Computed values

compound	case	method	remark	result
Ni₁ on 1.5% biaxially strained (tensile) graphene	-	transition-state theory on PBEsol with r²SCAN+rVV10's prefactor	the same calculation in r2SCAN+rVV10 missed its lab check on barriers	single-path hopping rate in the most favorable direction at 25 °C 390000 s⁻¹; single-path hopping rate in the most favorable direction at 100 °C 9.9e+06 s⁻¹; single-path hopping rate in the most favorable direction at 250 °C 4e+08 s⁻¹; single-path hopping rate in the most favorable direction at 400 °C 3.1e+09 s⁻¹
N on O's site with added H near the interface of amorphous HfO2 on amorphous In3GaZn2O8	2.6 Å into the amorphous In3GaZn2O8 from interface 1	r2SCAN	one site in one model; a metastable level in HSE06; the glass itself may hold the carrier; the passivant doesn't stay bonded at the defect; includes a wider rearrangement of the stack; the same calculation in HSE06 missed its lab check	(+4/+3) charge transition level above the VBM of amorphous In₃GaZn₂O₈ 0.53 eV; (+3/+2) charge transition level above the VBM of amorphous In₃GaZn₂O₈ 0.51 eV